- (101) surface of α-cristobalite SiO$_2$ with 4.9 Q³ silanols per nm², reaction Ge-O-H* + TiCl4 → Ge-O-TiCl3* + HCl (next cycle's ligand exchange; following O-H* + GeCl4 → O-GeCl3* + HCl and then O-GeCl3* + H2O → O-GeCl2(OH)* + HCl and then O-GeCl2(OH)* + H2O → O-GeCl(OH)2* + HCl and then O-GeCl(OH)2* + H2O → O-Ge(OH)3* + HCl; the grafted Ge is bonded to one O of the surface), 1.63 nm² surface cell: HSE06-D3(BJ)//r²SCAN+rVV10 with a CCSD(T) cluster correction (remark: r2SCAN+rVV10 missed its lab check on barriers) activation barrier (from the adsorbed state) 0.87 eV, transition-state energy (relative to the separated reactants) 0.01 eV, reverse barrier (from the adsorbed products) 0.94 eV, overall barrier (largest rise from any state to a later one, desorption included) 0.87 eV